Calculated properties

formula; symmetry; case; method; result
tetragonal Sb5AlAs6; P-4m2; under 6 GPa; AM05; volume 26.3 Å³/atom
monoclinic Ag5In4Sn; Cm; ε_biax = +1% in the (010) plane; r²SCAN+D3(BJ); density of states within about 0.2 eV of the Fermi level 0.316 states/eV per atom
W2Nb2Se3Te5; P3m1; -; rev-vdW-DF2; "density 8.152 g/cm³; mean distance to the nearest neighbour 2.675 Å; lattice constant a 3.518 Å; lattice constant c 27.15 Å; mean distance from the Nb site to its 6 nearest neighbours 2.700 Å"
tetragonal ordered Sn0.5Si0.5C; P-4m2; ε_biax = +1% in the (100) plane; GW (G₀W₀@PBE); calculated band gap 1.58 eV